Calculated properties

## α-cristobalite SiO2(101) with a single-silanol surface concentration of 4.9 × 10¹⁴ cm⁻², reaction Zr-O-H* + GaMe3 → Zr-O-GaMe2* + CH4 (next cycle's ligand exchange; following O-H* + ZrCl4 → O-ZrCl3* + HCl and then O-ZrCl3* + H2O → O-ZrCl2(OH)* + HCl and then O-ZrCl2(OH)* + H2O → O-ZrCl(OH)2* + HCl and then O-ZrCl(OH)2* + H2O → O-Zr(OH)3* + HCl; the grafted Zr is bonded to one O and one OH of the surface), A_cell = 1.63 nm²
transition-state theory on r2SCAN+rVV10 results
remark: this method missed its lab check on barriers
log10 k for the surface reaction of the adsorbed reactant (k in s⁻¹, 300 °C): 6.2
log10 k for the surface reaction of the adsorbed reactant (k in s⁻¹, 400 °C): 7.1